Calculated properties

According to GGA-PBEsol, Pt2Cu3 [P4/mmm, no. 123] has a bulk elastic modulus of 213 GPa.
At the GGA-PBEsol level, Sc3Ru2NiSn3 [P-62m, no. 189] shows a bulk elastic modulus of 131 GPa.
According to EAM (force field), TiTaW2 [F-43m, no. 216] has a bulk elastic modulus of 204 GPa.
According to PET-OMat-S (machine-learned potential), VMnRuCo [F-43m] has a bulk elastic modulus of 218 GPa.